First-principles data

CFN (Imm2) by HSE06+D3 (remark: doubtful) => calculated bandgap 7.59 eV
rhombohedral Cd₇BeSeTe₇ (R3m) by r²SCAN => calculated bandgap 0.83 eV
tetragonal Ta₂Ti₂BiSb (I4mm) by HSE => calculated bandgap 0.00 eV
rhombohedral SnB₂VO₆ (R3̄) by r²SCAN => calculated bandgap 0.46 eV